Computed values

* beta-copper pyrophosphate (C2/m, No. 12): PBEsol (remark: not the ground state) electronic density of states near the Fermi level (within about 0.4 eV) 0.180 states/eV per atom, DOS spin polarization near EF -17.97 %, largest single-site spin moment (m_max) 0.599 Bohr magnetons
* Pt4Bi7Sb (R3, No. 146): PBE electronic density of states near the Fermi level (within about 0.4 eV) 0.342 states/eV per atom
* WMoO6 (P4mm, No. 99), -1% (001) biaxial strain: PBEsol perpendicular strain ε⊥ along the (001) normal 1.018 %
* ZrTaWSi6 (P2): r²SCAN+rVV10 electronic density of states near the Fermi level (within about 0.2 eV) 0.287 states/eV per atom
* NdFeNi4 (P-6m2, No. 187), pressurized to 4 GPa: PBEsol mean atomic volume 13.1 Å³ per atom
* As3Se2S (P-3m1, No. 164), pressurized to 20 GPa: LDA mean atomic volume 16.8 Å³ per atom
* Cu3SSe2 (P3m1, No. 156): SevenNet-l3i5 (machine-learned potential) frequency of the lowest Γ-point optical mode (negative values denote imaginary frequencies) -31.50 cm^-1
* ZrTi2PtSi4 (Pm, No. 6): PBE electronic density of states near the Fermi level (within about 0.2 eV) 0.577 states/eV per atom